First-principles data

SrSWO6 (space group No. 143)
functional: SevenNet-0 (machine-learned potential)
softest optical mode frequency at q = 0 (negative if unstable): 61.94 cm^-1

MgZrRhZn intermetallic (space group No. 216)
functional: r2SCAN meta-GGA
bulk resistivity at room temperature: 35.1 micro-ohm cm